hexagonal caesium nickel bromide (CsNiBr3) in No. 194 by GAM -> maximum spin magnetic moment on a single atom 1.328 μB